Calculated properties

[PBEsol] orthorhombic Ti3BO (Pnma), (120) face: work function = 3.57 eV
[diffusion Monte Carlo on cohesion (with LDA's fixed nodes)] KP3I4 (P-1): cohesive energy by diffusion Monte Carlo = 2.42 eV per atom
[r2SCAN] orthorhombic GeMo2N4 (Pmn21): magnetic moment = 0.00 μB per atom
[HSE06] tetragonal CaGaAlSe4 (P4/nbm): theoretical band gap = 3.29 eV